DFT results

PtPdAlZn (No. 69) by GGA-PBEsol (remark: doubtful: the cell and its end members may not have kept one structure) => alloy formation enthalpy from the Pmmm parent compounds PtPdZn₂ and PtPdAl₂ -13.97 meV atom⁻¹
Pt2Pd2Al3Zn (Fmm2) by GGA-PBE (remark: doubtful: it includes the strain energy of another functional's geometry) => alloy formation enthalpy from the Pmmm parent compounds PtPdZn₂ and PtPdAl₂ -6.280 meV atom⁻¹